When AgLi₃Lu₄Se₈ [P-3m1] is calculated with optPBE-vdW, the volume is 23.1 A^3/atom.
When Fe2AsI [R3m] (at 6 GPa) is calculated with rev-vdW-DF2, the volume is 18.1 A^3/atom.